DFT results

| compound | space group | functional | result |
|---|---|---|---|
| tetragonal SrTa₂H₇(100) surface | I4₁md, #109 | r²SCAN | surface energy per unit area 0.42 J/m2 |
| monoclinic Mg₂MnVO₄ | P2/m, #10 | r2SCAN+U | maximum local magnetic moment 4.19 μB; spontaneous magnetization 0.00 T; energy change from FM to the most stable non-FM ordering -145 meV per magnetic atom |